Simulation summary

compound  space group  functional  electronic density of states near the Fermi level (within about 0.4 eV) [states/eV per atom]  spin polarization ratio near the Fermi energy [%]  largest local spin magnetic moment μ_spin [μ_B]
UPdGa  P-62m, hexagonal  DFT-LDA  1.983  64.39  1.759